Computed values

tetragonal ordered Ga0.4Al0.6N [I4/mmm, tetragonal] (at 4 GPa) was studied in r2SCAN, where its ΔV/V0 equals -1.455 %.
Ta3AlC2 MAX phase (at 8 GPa) was studied in r2SCAN, where its ΔV/V0 equals -3.117 %.